First-principles data

ZrPt8 (space group I4/mmm)
functional: r2SCAN
volume per atom: 15.8 Å^3/atom

Ca$_4$TeSF$_4$ (space group No. 65), +1.2% uniaxial strain along [010]
functional: MACE-MPA-0 (machine-learned potential)
volume per atom: 18.6 Å^3/atom

Ag$_2$Ni$_3$Co (space group No. 156)
functional: PBEsol
volume per atom: 12.6 Å^3/atom

AuHg2InS4 (space group Pmn21)
functional: r2SCAN
volume per atom: 25.4 Å^3/atom

Zn$_3$Li$_4$ (space group No. 139)
functional: WC
volume per atom: 14.3 Å^3/atom

Al$_2$Au$_2$SeTe$_3$ (space group No. 5)
functional: SevenNet-0 (machine-learned potential)
volume per atom: 29.6 Å^3/atom

ZrHf$_2$Sr$_2$O$_8$ (space group No. 12)
functional: PBEsol
volume per atom: 15.0 Å^3/atom

Ag2Zn5Al (space group I4/mmm), started as I4/mmm
functional: r2SCAN
volume per atom: 15.1 Å^3/atom